DFT results

Task: estimate the r²SCAN and PBEsol+U result for Ru2O5 [C2/m].
Answer: electronic permittivity 17.6, ionic permittivity 8.34, refractive index 4.19, birefringence 2.350, reflectance below the gap 0.378 and electronic polarisability 17.6 Å³ per formula unit

Task: estimate the r2SCAN result for rock-salt PbTe [Fm-3m].
Answer: band gap's slope at 300 K (by vibrations at a fixed lattice) -0.08 meV/K, band gap's zero point shift (by vibrations at a fixed lattice) -20 meV and band gap's shift at 300 K (by vibrations at a fixed lattice) -40 meV

Task: estimate the r²SCAN+rVV10 and r²SCAN result for HfSnSe3 [Pnma].
Answer: electron Frohlich coupling 1.75, electron polaron binding 34 meV, electron polaron mass 1.1 m_e, hole Frohlich coupling 1.32, hole polaron binding 26 meV and hole polaron mass 0.72 m_e

Task: estimate the r2SCAN result for the O 1s core level of X2 phase yttrium monosilicate (reference: IrO2, in space group 136).
Answer: binding energy from the valence band top 528.27 eV, binding energy shift -1.73 eV, initial state part of the shift -4.01 eV and screening part of the shift 2.28 eV

Q: What does r²SCAN + spin-orbit coupling give for electrons as charge carriers in β-lanthanum disulphide (remark: The undoped crystal's own electrons and holes change the coefficient by 10 μV/K or more up to 10¹⁸ per cm³ at 900 K, and the second set's often at heavier doping and lower temperature too. Those values hang on the gap, and on giving electrons and holes the same relaxation time. r2SCAN usually makes a gap too narrow. HSE06 gives these bands a gap of 1.30 eV)?
A: The Seebeck coefficient at 900 K (doping 1e+18 per cm³) is -451 μV/K, the Seebeck coefficient at 900 K (doping 1e+19 per cm³) is -335 μV/K and the Seebeck coefficient at 900 K (doping 1e+20 per cm³) is -154 μV/K.

Task: estimate the r2SCAN result for Zn3PdBa4 [Pmm2].
Answer: phonon-limited resistivity at 300 K 130 μΩ cm

Q: What does r2SCAN give for Ag3PSe4 [Pmn2_1]?
A: The compliances at 0 K (S11) is 24.1 1/TPa, the compliances at 0 K (S22) is 24.5 1/TPa, the compliances at 0 K (S33) is 23.9 1/TPa, the compliances at 0 K (S12) is -11.3 1/TPa, the compliances at 0 K (S13) is -2.41 1/TPa and the compliances at 0 K (S23) is -10.1 1/TPa.

Task: estimate the r²SCAN+U result for CoLaTeO6 [P312] (temperature: 600 K).
Answer: lattice thermal conductivity (a) 5.0 W/(m K), lattice thermal conductivity (b) 5.0 W/(m K) and lattice thermal conductivity (c) 4.0 W/(m K)